{"compound": "BiPb2Ba3Li3", "space_group": "P-6m2", "system": "nonmagnetic calculation", "method": "DFT-r2SCAN", "density [g/cm³]": 5.85, "cohesive energy [eV/atom]": 2.81, "states at Fermi level [per eV per atom]": 0.05}
{"compound": "LaLi2CsAs2", "space_group": "P-3m1", "method": "DFT-r2SCAN", "density [g/cm³]": 4.39, "energy above competing phases [meV/atom]": 5, "cohesive energy [eV/atom]": 3.33}
{"compound": "La7As8", "space_group": "R-3", "method": "DFT-r2SCAN", "density [g/cm³]": 5.80, "energy above competing phases [meV/atom]": 177, "cohesive energy [eV/atom]": 4.91, "states at Fermi level [per eV per atom]": 0.48}
{"compound": "Al2Ca", "space_group": "P6/mmm", "method": "DFT-r2SCAN", "density [g/cm³]": 2.28, "cohesive energy [eV/atom]": 3.37, "states at Fermi level [per eV per atom]": 0.41, "observed": "Al2Ca (Fd-3m): density = 2.405 g/cm³ (X-ray density)"}
{"compound": "RuTiNi2O6", "space_group": "R3", "method": "DFT-r2SCAN", "density [g/cm³]": 6.01, "energy above competing phases [meV/atom]": 45, "cohesive energy [eV/atom]": 5.52, "states at Fermi level [per eV per atom]": 0.11}
{"compound": "As2O3", "space_group": "P2_1", "method": "r2SCAN+D4", "density [g/cm³]": 3.80, "observed": "As2O3 (amorphous): density = 3.7385 g/cm³"}
{"compound": "Zr5Sn", "space_group": "P-62m", "method": "DFT-r2SCAN", "density [g/cm³]": 6.94, "energy above competing phases [meV/atom]": 84, "cohesive energy [eV/atom]": 5.48, "states at Fermi level [per eV per atom]": 1.09}
{"compound": "LiVB4", "space_group": "P6/mmm", "method": "DFT-r2SCAN", "density [g/cm³]": 3.32, "cohesive energy [eV/atom]": 5.61, "states at Fermi level [per eV per atom]": 0.30}